DFT results

Crystal	Space group	Method	Remark	Magnetization M [μB per atom]
SnNaN	P6_3mc, hexagonal	r2SCAN+rVV10	-	0.00
ScZr2N3	C2/m	r²SCAN	-	0.00
Mo3Pt2N	P4132	r²SCAN	-	0.00
HfZnO3	R3c, rhombohedral	r²SCAN	-	0.00
Zr5HfN6	C2/m, monoclinic	r²SCAN	-	0.00
Bi2BaO6	P-31m, trigonal	r²SCAN	-	0.00
V12O29	C2/m, monoclinic	r2SCAN+U	the magnetic order is undecided	0.05
stannite-type HgCu2GeTe4	-	HSEsol	-	0.00
CsNdNb2O7	Pmc21	r²SCAN	4f moments left out	0.00
Os2CeSi2	I4/mmm, tetragonal	r²SCAN	-	0.20
Bi2SnLa4	I-42d, tetragonal	GGA-PBEsol	-	0.00
buetschliite (K2CaC2O6)	-	rev-vdW-DF2	-	0.00